DFT results

Formula & Case & Functional & Remark & ⁶⁷Zn isotropic hyperfine parameter A_iso [MHz] & Principal ⁶⁷Zn hyperfine coupling constant of smallest magnitude [MHz] & Principal ⁶⁷Zn HFCC (middle in magnitude) [MHz] & Principal ⁶⁷Zn hyperfine coupling constant of largest magnitude [MHz] \\
\hline
am-InGaZnO4 & Zn atom (neighbours O at 1.87, 1.99, 2.00 and 2.02 Å; H at 1.84 Å; nearest metal Zn at 2.82 Å; 1.84 Å from the defect) at an O vacancy holding two H (charge +1; as two H on metals; the missing O was bonded to 2 In, 1 Ga and 1 Zn; nearest metals Ga at 2.1 Å, In at 2.2 Å, Zn at 2.3 Å, In at 2.5 Å and Zn at 3.2 Å) & LAK on r2SCAN geometries & a learned potential made the glass; the structure isn't a minimum in HSE06; the isotropic part lacks core polarization; this form is never the stable one in HSE06 & -54.6 & -42.5 & -47.5 & -73.8 \\